formula & case & functional & remark & Bader charge of Mo (ground state) [e] & Bader charge of Mo (with the core hole, counting its charge) [e] \\
\hline
uncovered (110) face of molybdenum & surface Mo atom (bonded to H and 10 Mo; level with the adsorbate-free surface's top heavy atom; one of 2 alike) beside reacted BuSH (split into C4H9S (on Mo) and H (on Mo)), coverage 0.89 × 10¹⁴ cm⁻² & r²SCAN on r²SCAN+rVV10 geometries & other products may be lower & 0.07 & -0.36 \\